Relaxed structures from a DFT study of these cases:
- tricarbonyl(cycloheptatriene)molybdenum adsorbed on a full inhibitor layer of ethanol (bound by EtOH → C2H5O* + ½ H2; 6.7 per nm²) on bare W(110)
- the reaction Mo(cht)(CO)3 → C10H7MoO3* + H* (by C-H scission; Mo(cht)(CO)3 = tricarbonyl(cycloheptatriene)molybdenum) at a full inhibitor layer of ethanol (bound by EtOH → C2H5O* + ½ H2; 6.7 per nm²) on bare W(110)
- the reaction Mo(cht)(CO)3 → Mo(cht)(CO)2* + CO* (Mo(cht)(CO)3 = tricarbonyl(cycloheptatriene)molybdenum) at a full inhibitor layer of ethanol (bound by EtOH → C2H5O* + ½ H2; 6.7 per nm²) on bare W(110)
- the reaction [C2H5O]* + Mo(cht)(CO)3 → [C2H5O]Mo(cht)(CO)2* + CO (Mo(cht)(CO)3 = tricarbonyl(cycloheptatriene)molybdenum) at a full inhibitor layer of ethanol (bound by EtOH → C2H5O* + ½ H2; 6.7 per nm²) on bare W(110)
- tricarbonyl(cycloheptatriene)molybdenum adsorbed on a full inhibitor layer of ethanol (bound by EtOH → C2H5O* + ½ H2; 6.7 per nm²), less one molecule per cell, on bare W(110)
- the reaction Mo(cht)(CO)3 → C10H7MoO3* + H* (by C-H scission; Mo(cht)(CO)3 = tricarbonyl(cycloheptatriene)molybdenum) at a full inhibitor layer of ethanol (bound by EtOH → C2H5O* + ½ H2; 6.7 per nm²), less one molecule per cell, on bare W(110)
- the reaction [C2H5O]* + Mo(cht)(CO)3 → [C2H5O]Mo(cht)(CO)2* + CO (Mo(cht)(CO)3 = tricarbonyl(cycloheptatriene)molybdenum) at a full inhibitor layer of ethanol (bound by EtOH → C2H5O* + ½ H2; 6.7 per nm²), less one molecule per cell, on bare W(110)
- the reaction Mo(cht)(CO)3 → Mo(cht)(CO)2* + CO* (Mo(cht)(CO)3 = tricarbonyl(cycloheptatriene)molybdenum) at a full inhibitor layer of ethanol (bound by EtOH → C2H5O* + ½ H2; 6.7 per nm²), less one molecule per cell, on bare W(110)

They can include metastable forms and reference structures, such as a clean host or a free molecule. Learned potentials proposed many of the starting structures, and made any amorphous part.

A slab (C28H53MoO12W84), relaxed in r2SCAN+rVV10 with the first 42 atoms held:
178
Lattice="12.9382 0 0 -5.9863 11.47 0 0 0 30" pbc="T T F"
W 3.862 0.273 6
W 11.586 0.819 6
W 6.373 1.365 6
W 1.159 1.912 6
W 8.883 2.458 6
W 3.669 3.004 6
W -1.545 3.55 6
W 6.179 4.096 6
W 0.965 4.643 6
W 8.69 5.189 6
W 3.476 5.735 6
W -1.738 6.281 6
W 5.986 6.827 6
W 0.772 7.374 6
W 8.497 7.92 6
W 3.283 8.466 6
W -1.931 9.012 6
W 5.793 9.558 6
W 0.579 10.104 6
W -4.635 10.651 6
W 3.09 11.197 6
W 0 0 8.235
W 7.724 0.546 8.235
W 2.51 1.092 8.235
W 10.235 1.639 8.235
W 5.021 2.185 8.235
W -0.193 2.731 8.235
W 7.531 3.277 8.235
W 2.317 3.823 8.235
W 10.042 4.37 8.235
W 4.828 4.916 8.235
W -0.386 5.462 8.235
W 7.338 6.008 8.235
W 2.124 6.554 8.235
W -3.09 7.101 8.235
W 4.635 7.647 8.235
W -0.579 8.193 8.235
W 7.145 8.739 8.235
W 1.931 9.285 8.235
W -3.283 9.832 8.235
W 4.441 10.378 8.235
W -0.772 10.924 8.235
W 3.289 8.472 10.444
W 3.859 0.277 10.487
W 11.577 0.829 10.464
W 6.369 1.376 10.458
W 1.164 1.934 10.48
W 8.905 2.493 10.486
W 3.673 3.018 10.508
W -1.536 3.554 10.486
W 6.179 4.097 10.482
W 0.974 4.66 10.473
W 8.705 5.209 10.487
W 3.491 5.745 10.485
W -1.751 6.28 10.498
W 5.992 6.809 10.48
W 0.766 7.38 10.466
W 8.512 7.925 10.49
W -1.934 9.019 10.485
W 5.775 9.528 10.48
W 0.566 10.099 10.453
W -4.642 10.664 10.458
W 3.091 11.2 10.456
W 7.741 0.542 12.53
W 0.063 0.056 12.603
W 2.473 1.096 12.612
W -0.253 2.668 12.608
W 7.57 3.218 12.591
W -0.297 5.51 12.645
W 2.206 6.558 12.555
W -0.48 8.187 12.64
W 7.132 8.693 12.55
W 1.925 9.337 12.634
W 4.374 10.363 12.61
W -0.828 10.988 12.637
W 10.295 1.619 12.717
W 5.134 2.199 12.715
W 4.819 4.875 12.672
W 7.345 6.068 12.674
W -3.085 7.119 12.711
W -3.198 9.86 12.71
W 2.36 3.896 12.769
W 10.029 4.353 12.839
W 4.62 7.758 12.914
H -1.967 5.799 13.669
O 0.504 4.031 14.05
O -5.224 10.058 14.051
O 2.883 2.347 14.241
O 10.598 0.055 14.334
O 6.104 5.372 14.276
O 0.72 8.817 14.331
O 5.284 0.774 14.37
O -2.961 8.584 14.351
O 4.669 7.757 14.79
H 1.136 11.42 14.766
H 7.021 3.614 14.877
H 2.092 0.6 14.979
C 9.629 4.23 14.986
H 1.891 7.281 15.06
C 6.443 0.709 15.211
H 6.957 1.673 15.212
H 10.125 2.203 15.249
H 8.54 6.095 15.186
H -1.155 9.202 15.189
H 3.27 10.195 15.184
C 2.197 1.647 15.31
C 6.442 4.456 15.313
H 6.25 9.402 15.31
H 1.185 2.038 15.399
H 4.596 3.354 15.376
H 0.162 7.15 15.412
C 0.998 7.859 15.359
C -2.22 9.195 15.43
C 7.325 9.574 15.364
C 3.733 11.16 15.42
H 8.923 0.434 15.454
C 0.17 4.191 15.467
H -0.627 4.936 15.519
H -2.728 6.168 15.549
H 7.818 8.607 15.494
H -2.527 10.247 15.456
C 9.64 3.048 15.739
C 9.335 5.531 15.721
H -0.269 3.247 15.792
H 2.29 4.219 15.811
C 5.253 3.909 16.046
H 7.105 4.962 16.003
H 3.807 6.415 16.036
C 4.332 7.377 16.095
H 0.263 0.036 16.31
C 1.38 4.583 16.286
H 1.467 5.66 16.395
H 3.859 1.106 16.54
H 4.677 4.703 16.521
H 6.346 6.726 16.53
H 3.631 8.111 16.5
C -5.264 10.532 16.47
C 6.146 0.29 16.635
C 2.931 1.658 16.627
H 1.924 9.332 16.634
H -4.189 10.653 16.577
C 1.196 8.523 16.701
H -0.516 10.906 16.663
C 4.449 11.081 16.745
H 5.606 3.237 16.831
C -2.459 8.559 16.775
H 5.132 10.238 16.775
C 8.956 2.617 16.93
H -1.99 7.581 16.86
H 10.992 0.523 16.959
H 3.148 2.666 16.97
C 5.538 7.276 17.011
H -3.524 8.468 16.985
H 8.956 1.547 17.08
H 0.259 8.93 17.075
H 1.091 11.466 17.124
H 5.715 1.104 17.215
C 9.071 5.582 17.212
H 1.308 4.154 17.285
H 5.913 8.259 17.294
H 2.298 1.188 17.381
H 1.541 7.792 17.434
H 7.297 10.146 17.42
H 3.717 10.937 17.547
H 9.149 6.591 17.597
H -2.027 9.196 17.551
C 8.262 3.332 17.913
H 5.258 6.753 17.928
C 8.328 4.747 18.046
Mo 10.514 3.939 18.108
O -0.127 1.823 18.336
C -1.003 2.585 18.254
C -1.087 5.351 18.261
O -0.349 6.245 18.375
H 7.753 2.768 18.685
H 7.921 5.17 18.959
C 10.496 3.962 20.037
O 10.481 3.959 21.196

A slab (C28H53MoO12W84), relaxed in r2SCAN+rVV10 with the first 42 atoms held:
178
Lattice="12.9382 0 0 -5.9863 11.47 0 0 0 30" pbc="T T F"
W 3.862 0.273 6
W 11.586 0.819 6
W 6.373 1.365 6
W 1.159 1.912 6
W 8.883 2.458 6
W 3.669 3.004 6
W -1.545 3.55 6
W 6.179 4.096 6
W 0.965 4.643 6
W 8.69 5.189 6
W 3.476 5.735 6
W -1.738 6.281 6
W 5.986 6.827 6
W 0.772 7.374 6
W 8.497 7.92 6
W 3.283 8.466 6
W -1.931 9.012 6
W 5.793 9.558 6
W 0.579 10.104 6
W -4.635 10.651 6
W 3.09 11.197 6
W 0 0 8.235
W 7.724 0.546 8.235
W 2.51 1.092 8.235
W 10.235 1.639 8.235
W 5.021 2.185 8.235
W -0.193 2.731 8.235
W 7.531 3.277 8.235
W 2.317 3.823 8.235
W 10.042 4.37 8.235
W 4.828 4.916 8.235
W -0.386 5.462 8.235
W 7.338 6.008 8.235
W 2.124 6.554 8.235
W -3.09 7.101 8.235
W 4.635 7.647 8.235
W -0.579 8.193 8.235
W 7.145 8.739 8.235
W 1.931 9.285 8.235
W -3.283 9.832 8.235
W 4.441 10.378 8.235
W -0.772 10.924 8.235
W 3.29 8.459 10.448
W 3.868 0.287 10.485
W 11.585 0.839 10.468
W 6.376 1.38 10.478
W 1.164 1.927 10.48
W 8.896 2.5 10.475
W 3.676 3.014 10.505
W -1.526 3.567 10.466
W 6.182 4.081 10.505
W 0.975 4.66 10.469
W 8.707 5.197 10.465
W 3.498 5.743 10.492
W -1.741 6.293 10.492
W 5.997 6.817 10.484
W 0.781 7.383 10.464
W 8.514 7.933 10.467
W -1.919 9.025 10.484
W 5.777 9.539 10.49
W 0.573 10.092 10.465
W -4.638 10.669 10.451
W 3.088 11.197 10.459
W 7.78 0.56 12.548
W 7.178 8.748 12.544
W 2.468 1.094 12.578
W 10.292 1.681 12.643
W -0.199 2.731 12.603
W 4.808 4.882 12.64
W 7.387 6.097 12.61
W 2.193 6.588 12.556
W -3.127 7.111 12.629
W 4.363 10.324 12.563
W -0.8 11.026 12.628
W 0.039 0.094 12.708
W 7.561 3.239 12.68
W -0.306 5.511 12.664
W -0.532 8.21 12.7
W 1.913 9.333 12.663
W -3.233 9.926 12.67
W 5.111 2.242 12.819
W 2.34 3.939 12.756
W 10.028 4.332 12.8
W 4.588 7.77 13.041
H -1.936 5.755 13.653
O 11.125 0.136 13.988
O 5.849 6.044 14.03
O 3.144 2.342 14.133
O 0.486 4.04 14.128
O -2.306 8.489 14.109
O -5.08 9.977 14.145
O 5.303 0.635 14.392
O 0.627 8.919 14.351
C 9.264 4.136 14.837
H 8.369 2.223 14.857
O 4.583 8.001 14.947
H 1.583 7.305 15.178
H 0.618 10.765 15.243
H 7.109 0.968 15.346
H 1.718 1.444 15.295
C 6.244 0.305 15.428
C 2.767 1.739 15.405
C 8.443 3.157 15.428
C 6.071 5.84 15.442
H 8.952 6.189 15.366
H -0.148 7.33 15.356
C 0.737 7.967 15.408
H 8.238 8.386 15.361
H 6.575 8.935 15.383
C -2.183 9.138 15.406
C 7.612 9.28 15.399
H -1.188 9.574 15.417
H -2.888 9.968 15.405
C 4.925 11.436 15.403
H 3.365 0.833 15.495
H -1.009 3.778 15.499
C 0.079 3.869 15.513
H 6.931 5.186 15.511
H -2.357 5.654 15.532
H 9.834 0.043 15.575
H 4.75 4.199 15.637
H 5.247 10.426 15.645
C 9.557 5.344 15.739
H -0.226 1.017 15.781
H 0.497 2.925 15.848
H 3.958 5.766 15.799
H 3.297 9.331 15.813
H 6.309 6.809 15.876
H 11.237 1.987 15.962
C 4.856 5.203 16.049
C 11.681 1.01 16.138
H 1.494 5.377 16.137
C 3.824 8.401 16.053
H 3.07 7.633 16.232
H 2.543 3.628 16.424
C 0.513 4.991 16.422
H -0.201 5.81 16.409
H 6.801 2.378 16.505
C 7.528 3.171 16.545
C 2.951 2.637 16.601
H -3.389 7.815 16.639
C -2.399 8.259 16.608
H -4.148 10.682 16.59
H -1.668 7.455 16.666
C -5.059 10.087 16.654
C 5.634 0.375 16.813
C 0.854 8.592 16.785
H 1.638 9.344 16.84
H 3.996 2.753 16.873
H 7.065 10.759 16.897
H -1.191 11.153 16.914
H 5.27 1.368 17.065
H 4.946 5.131 17.134
H -0.073 9.065 17.099
H 11.674 0.818 17.209
C 9.45 5.255 17.25
C 4.628 8.534 17.335
H 5.377 9.323 17.298
H 0.567 4.615 17.444
H 6.393 0.099 17.548
H 2.423 2.198 17.452
H 1.084 7.81 17.513
H -2.285 8.875 17.504
H 7.99 9.395 17.492
C 7.337 4.051 17.624
H 5.126 7.595 17.582
H -2.741 5.857 17.757
Mo 9.341 2.99 18.004
C 8.287 5.04 17.997
C 9.151 1.038 18.068
H 3.944 8.781 18.149
O 3.003 11.355 18.098
H 6.495 3.864 18.279
C 11.248 2.943 18.482
O -0.572 2.934 18.8
H 8.172 5.504 18.971
C 9.041 2.926 19.907
O 8.834 2.88 21.047

A slab (C18H45O9W84), relaxed in r2SCAN+rVV10 with the first 42 atoms held:
156
Lattice="12.9382 0 0 -5.9863 11.47 0 0 0 25" pbc="T T F"
W 3.862 0.273 6
W 11.586 0.819 6
W 6.373 1.365 6
W 1.159 1.912 6
W 8.883 2.458 6
W 3.669 3.004 6
W -1.545 3.55 6
W 6.179 4.096 6
W 0.965 4.643 6
W 8.69 5.189 6
W 3.476 5.735 6
W -1.738 6.281 6
W 5.986 6.827 6
W 0.772 7.374 6
W 8.497 7.92 6
W 3.283 8.466 6
W -1.931 9.012 6
W 5.793 9.558 6
W 0.579 10.104 6
W -4.635 10.651 6
W 3.09 11.197 6
W 0 0 8.235
W 7.724 0.546 8.235
W 2.51 1.092 8.235
W 10.235 1.639 8.235
W 5.021 2.185 8.235
W -0.193 2.731 8.235
W 7.531 3.277 8.235
W 2.317 3.823 8.235
W 10.042 4.37 8.235
W 4.828 4.916 8.235
W -0.386 5.462 8.235
W 7.338 6.008 8.235
W 2.124 6.554 8.235
W -3.09 7.101 8.235
W 4.635 7.647 8.235
W -0.579 8.193 8.235
W 7.145 8.739 8.235
W 1.931 9.285 8.235
W -3.283 9.832 8.235
W 4.441 10.378 8.235
W -0.772 10.924 8.235
W 8.886 2.459 10.447
W 3.867 0.278 10.479
W 11.579 0.809 10.478
W 6.37 1.37 10.462
W 1.155 1.914 10.483
W 3.665 3.017 10.497
W -1.543 3.543 10.481
W 6.174 4.097 10.472
W 0.964 4.639 10.488
W 8.697 5.188 10.466
W 3.487 5.756 10.478
W -1.727 6.293 10.483
W 5.993 6.835 10.474
W 0.769 7.366 10.481
W 8.508 7.928 10.462
W 3.289 8.465 10.466
W -1.923 9.012 10.491
W 5.774 9.534 10.509
W 0.575 10.073 10.467
W -4.645 10.658 10.461
W 3.089 11.182 10.473
W 7.712 0.573 12.525
W 2.433 1.049 12.643
W -0.298 2.671 12.645
W 10.013 4.369 12.567
W 4.858 4.857 12.641
W 7.401 6.095 12.601
W 2.131 6.509 12.573
W 7.114 8.694 12.642
W -3.199 9.872 12.59
W 0.081 0.023 12.66
W 10.245 1.646 12.709
W 5.1 2.159 12.684
W 7.508 3.249 12.658
W 2.448 3.854 12.684
W -0.326 5.459 12.72
W -3.109 7.049 12.658
W -0.56 8.13 12.736
W 1.87 9.322 12.688
W 4.298 10.365 12.655
W -0.777 10.999 12.671
W 4.623 7.685 12.862
O 6.664 4.83 14.08
O -2.463 8.484 14.101
O 2.591 2.42 14.224
O 10.341 0.263 14.34
O 5.012 0.798 14.347
O -0.192 3.994 14.304
O 7.179 10.059 14.26
O 0.465 8.992 14.374
O 4.758 7.358 14.771
H 10.839 3.719 15.054
H 2.466 11.347 15.065
H 5.446 9.711 15.321
H -3.478 9.78 15.341
C 9.456 0.125 15.449
H 6.666 1.483 15.373
H 0.961 2.002 15.392
C -1.063 3.84 15.423
H 1.217 7.357 15.385
C -2.802 8.923 15.444
C 5.885 0.719 15.478
C 2.025 2.223 15.519
C 6.937 5.155 15.461
C 6.514 9.857 15.507
H 0.389 11.213 15.451
H 8.012 5.005 15.61
H 6.696 6.214 15.591
C 0.52 8.185 15.558
H 3.154 8.268 15.642
H 9.077 2.223 15.717
H 3.184 6.501 15.744
H 8.604 7.46 15.693
H -0.463 7.731 15.703
H -1.253 5.916 15.785
C 3.811 7.407 15.807
H 2.5 1.332 15.942
H -0.8 2.905 15.932
H 1.883 4.326 15.869
H 6.891 8.92 15.929
H -1.878 9.283 15.903
H 12.375 0.469 15.974
H 3.804 10.73 16.036
H 6.346 3.241 16.229
H 5.05 4.449 16.165
C -3.467 7.832 16.242
C 9.41 1.366 16.311
C -0.973 5.026 16.348
C 2.237 3.435 16.392
C 6.11 4.294 16.374
H -2.796 6.996 16.429
C 6.755 11.02 16.437
H 3.29 3.574 16.633
H 1.81 9.56 16.623
H 10.39 1.592 16.735
H 0.035 5.163 16.739
H -5.12 11.138 16.657
C 5.111 0.881 16.765
H 4.606 1.846 16.804
C 0.892 8.993 16.783
H 4.359 0.094 16.865
H 8.706 1.215 17.134
H 0.101 9.694 17.056
H -1.665 4.904 17.185
C 4.46 7.499 17.175
H -3.801 8.234 17.203
H 1.681 3.326 17.326
H 5.147 6.668 17.342
H 5.014 8.432 17.29
H 6.305 4.552 17.418
H 6.221 10.867 17.38
H 5.792 0.816 17.619
H 1.049 8.317 17.627
H 3.691 7.463 17.951

A slab (C28H53MoO12W84), relaxed in r2SCAN+rVV10 with the first 42 atoms held:
178
Lattice="12.9382 0 0 -5.9863 11.47 0 0 0 30" pbc="T T F"
W 3.862 0.273 6
W 11.586 0.819 6
W 6.373 1.365 6
W 1.159 1.912 6
W 8.883 2.458 6
W 3.669 3.004 6
W -1.545 3.55 6
W 6.179 4.096 6
W 0.965 4.643 6
W 8.69 5.189 6
W 3.476 5.735 6
W -1.738 6.281 6
W 5.986 6.827 6
W 0.772 7.374 6
W 8.497 7.92 6
W 3.283 8.466 6
W -1.931 9.012 6
W 5.793 9.558 6
W 0.579 10.104 6
W -4.635 10.651 6
W 3.09 11.197 6
W 0 0 8.235
W 7.724 0.546 8.235
W 2.51 1.092 8.235
W 10.235 1.639 8.235
W 5.021 2.185 8.235
W -0.193 2.731 8.235
W 7.531 3.277 8.235
W 2.317 3.823 8.235
W 10.042 4.37 8.235
W 4.828 4.916 8.235
W -0.386 5.462 8.235
W 7.338 6.008 8.235
W 2.124 6.554 8.235
W -3.09 7.101 8.235
W 4.635 7.647 8.235
W -0.579 8.193 8.235
W 7.145 8.739 8.235
W 1.931 9.285 8.235
W -3.283 9.832 8.235
W 4.441 10.378 8.235
W -0.772 10.924 8.235
W 3.869 0.283 10.486
W 11.578 0.821 10.491
W 6.36 1.376 10.468
W 1.16 1.912 10.459
W 8.887 2.477 10.468
W 3.68 3.033 10.507
W -1.539 3.547 10.479
W 6.193 4.099 10.475
W 0.956 4.64 10.466
W 8.712 5.211 10.483
W 3.481 5.767 10.466
W -1.729 6.286 10.475
W 5.984 6.827 10.478
W 0.768 7.364 10.486
W 8.508 7.921 10.479
W 3.285 8.467 10.456
W -1.932 9.005 10.484
W 5.777 9.53 10.515
W 0.565 10.083 10.453
W -4.647 10.645 10.46
W 3.086 11.195 10.468
W 7.695 0.559 12.517
W 0.075 0.06 12.634
W 2.425 1.017 12.597
W -0.27 2.697 12.648
W 7.5 3.225 12.623
W 2.385 3.841 12.609
W 10.025 4.408 12.623
W 7.384 6.088 12.631
W 2.17 6.489 12.558
W 7.131 8.712 12.625
W 1.932 9.33 12.648
W 10.224 1.643 12.72
W -0.371 5.424 12.695
W -3.042 7.172 12.717
W -0.508 8.136 12.673
W -3.172 9.855 12.652
W 4.314 10.382 12.66
W -0.794 10.941 12.66
W 5.1 2.211 12.787
W 4.892 4.963 12.755
W 4.633 7.685 12.896
O 8.296 4.622 13.997
O 2.997 2.377 14.059
O 6.795 10.131 14.197
O 10.289 0.204 14.318
O 5.241 0.764 14.321
O -0.106 4.046 14.328
O -3.28 8.521 14.347
O 0.908 8.551 14.319
C 4.943 4.449 14.66
O 4.672 7.95 14.798
H 7.198 0.967 14.96
H 1.075 6.604 15.008
H -2.002 3.843 15.081
H -4.385 10.596 15.15
H 2.601 10.821 15.14
H 2.519 7.636 15.232
H 1.386 2.243 15.301
C 1.425 7.615 15.286
H -1.426 8.454 15.251
C 6.18 0.867 15.388
C 2.463 2.394 15.405
C 8.312 4.873 15.426
C 7.526 10.329 15.417
C -0.969 3.894 15.454
C -2.45 8.762 15.492
C 3.619 11.109 15.45
H 9.117 5.593 15.591
H 6.529 7.469 15.55
H 3.177 0.406 15.694
H -0.103 0.871 15.666
H 9.317 3.018 15.718
H 7.36 5.346 15.674
H -2.417 9.842 15.662
H 0.216 10.236 15.692
H 4.145 10.179 15.671
H 2.641 3.395 15.795
O 4.941 4.158 15.83
H 5.978 1.806 15.914
H -0.754 2.926 15.925
H -0.998 5.978 15.93
C 5.477 7.508 15.873
H 7.549 9.375 15.944
H 7.605 2.996 16.139
H 5.179 6.486 16.119
C 8.512 3.592 16.172
C 3.093 1.33 16.265
C 0.11 11.139 16.292
C 6.912 11.421 16.252
C -0.811 5.027 16.434
H 4.08 1.629 16.608
H -2.893 6.968 16.621
H 5.909 11.169 16.575
C 9.559 0.543 16.665
H 8.682 1.18 16.676
H 10.444 1.177 16.721
C -2.956 8.049 16.725
C 0.972 7.959 16.69
H -0.105 8.107 16.742
H -0.841 11.105 16.826
H 0.191 5.049 16.863
H 2.323 5.128 16.924
H -3.992 8.305 16.948
H 1.462 8.865 17.048
H 5.815 9.346 16.982
H 0.906 11.176 17.035
H 0.57 0.125 17.141
H 2.477 1.139 17.144
C 5.322 8.388 17.098
H 8.758 3.783 17.218
H -1.529 4.918 17.252
H 4.269 8.589 17.304
H 1.225 7.146 17.37
H -2.347 8.336 17.587
H 3.54 11.401 17.572
H 3.392 7.002 17.807
C 2.737 5.026 17.926
H 2.001 3.018 17.962
H 5.755 7.886 17.965
Mo 4.987 4.189 18.139
C 6.621 5.246 18.218
C 6.198 2.709 18.337
O 7.573 5.89 18.402
C 3.364 6.129 18.438
O 6.93 1.821 18.539
C 2.656 3.707 18.478
C 3.399 3.175 19.543
H 3.259 2.113 19.72
C 3.837 6.26 19.857
H 4.344 7.219 19.973
C 4.815 5.145 20.165
C 4.429 3.797 20.299
H 2.99 6.257 20.558
H 5.701 5.428 20.724
H 5.025 3.138 20.92

A slab (C18H45O9W84), relaxed in r2SCAN+rVV10 with the first 42 atoms held:
156
Lattice="12.9382 0 0 -5.9863 11.47 0 0 0 25" pbc="T T F"
W 3.862 0.273 6
W 11.586 0.819 6
W 6.373 1.365 6
W 1.159 1.912 6
W 8.883 2.458 6
W 3.669 3.004 6
W -1.545 3.55 6
W 6.179 4.096 6
W 0.965 4.643 6
W 8.69 5.189 6
W 3.476 5.735 6
W -1.738 6.281 6
W 5.986 6.827 6
W 0.772 7.374 6
W 8.497 7.92 6
W 3.283 8.466 6
W -1.931 9.012 6
W 5.793 9.558 6
W 0.579 10.104 6
W -4.635 10.651 6
W 3.09 11.197 6
W 0 0 8.235
W 7.724 0.546 8.235
W 2.51 1.092 8.235
W 10.235 1.639 8.235
W 5.021 2.185 8.235
W -0.193 2.731 8.235
W 7.531 3.277 8.235
W 2.317 3.823 8.235
W 10.042 4.37 8.235
W 4.828 4.916 8.235
W -0.386 5.462 8.235
W 7.338 6.008 8.235
W 2.124 6.554 8.235
W -3.09 7.101 8.235
W 4.635 7.647 8.235
W -0.579 8.193 8.235
W 7.145 8.739 8.235
W 1.931 9.285 8.235
W -3.283 9.832 8.235
W 4.441 10.378 8.235
W -0.772 10.924 8.235
W 11.592 0.816 10.437
W 5.786 9.558 10.447
W 3.868 0.281 10.482
W 6.363 1.357 10.476
W 1.176 1.927 10.49
W 8.886 2.468 10.465
W 3.662 3.015 10.494
W -1.563 3.527 10.491
W 6.166 4.096 10.46
W 0.962 4.647 10.472
W 8.701 5.203 10.487
W 3.458 5.726 10.479
W -1.737 6.279 10.464
W 5.992 6.826 10.47
W 0.775 7.386 10.486
W 8.5 7.926 10.485
W 3.29 8.47 10.475
W -1.926 9.016 10.499
W 0.584 10.102 10.502
W -4.62 10.649 10.469
W 3.105 11.214 10.463
W 7.85 0.589 12.546
W 0.007 0.043 12.584
W 5.12 2.098 12.649
W -0.238 2.682 12.568
W 7.503 3.261 12.598
W 9.945 4.432 12.64
W -0.294 5.507 12.638
W 7.265 6.017 12.616
W 2.14 6.495 12.63
W 4.633 7.737 12.626
W -0.607 8.099 12.633
W 7.078 8.697 12.627
W -3.261 9.916 12.646
W 4.477 10.473 12.586
W 2.452 1.036 12.679
W 4.813 4.85 12.654
W -3.067 7.104 12.746
W 2.005 9.365 12.723
W 2.416 3.853 12.791
W -0.791 10.919 12.767
W 10.269 1.714 12.967
O 0.409 3.976 14.083
O 2.974 7.741 14.114
O -4.192 8.641 14.076
O 0.272 9.396 14.077
O 6.395 4.929 14.197
O 2.618 2.378 14.286
O 5.302 0.86 14.431
O 9.525 5.727 14.361
O 10.348 1.73 14.863
H 7.262 0.459 15
H 6.761 2.142 15.122
C 6.414 1.116 15.293
H -1.918 4.802 15.388
H 5.924 6.513 15.417
H 6.706 9.912 15.439
H 4.271 2.583 15.488
C 0.212 3.659 15.47
C 6.454 5.556 15.487
C -2.563 5.671 15.515
H 3.744 6.418 15.463
H -1.911 6.549 15.51
C 3.224 7.382 15.488
C -4.459 8.679 15.494
C 0.329 9.192 15.5
C 3.189 2.498 15.585
H -0.838 3.389 15.602
H -4.724 10.806 15.578
H 0.789 2.761 15.676
H 7.505 5.763 15.68
H 7.92 7.769 15.719
H 0.774 8.209 15.656
H -1.63 8.414 15.67
H 4.993 8.583 15.69
H 8.763 2.44 15.948
C 7.698 9.903 15.9
H 0.996 9.954 15.915
H -1.56 10.163 15.852
H 3.198 0.405 16.016
H 2.828 3.436 16.014
H 2.263 7.223 15.982
H -3.502 8.64 16.014
C 9.762 2.002 16.095
H 0.043 5.708 16.126
C -1.049 9.23 16.097
H 1.675 5.055 16.201
C 4.029 8.446 16.187
H 3.509 9.404 16.165
H 9.055 0.003 16.437
H 4.825 4.483 16.402
C 0.622 4.812 16.355
H 1.723 1.231 16.54
C 2.807 1.324 16.453
H 10.369 2.756 16.62
H 6.416 3.738 16.647
C 5.881 4.688 16.578
C 6.102 0.942 16.767
H 8.976 4.688 16.846
C 9.641 5.552 16.834
C 9.701 0.735 16.925
H 10.698 0.299 17.013
H 7.588 9.918 16.989
H -0.27 11.424 17.008
H 5.373 1.679 17.099
H 9.063 6.445 17.074
H 4.2 8.159 17.229
H -1.002 9.11 17.183
H 7.018 1.1 17.339
H 0.473 4.548 17.405
H 3.218 1.443 17.458
H 5.979 5.204 17.537
H -2.555 5.415 17.627
H 9.314 0.938 17.927
